Calculated properties

Within r²SCAN, an interstitial Tl in p-OSG (SiCOH), CH3/Si = 2/3 (charge +1, mean over cells) (remark: the glass is a bond-switching model) is found to have a Bader charge on the thallium (Tl) atom before migration of 0.85 e, an initial-state total magnetic moment for migration of 0.0 Bohr magnetons, a dNN(Tl) in the initial state of migration of 2.83 Å and an E_strain(IS) of the amorphous host, migration of 0.34 eV.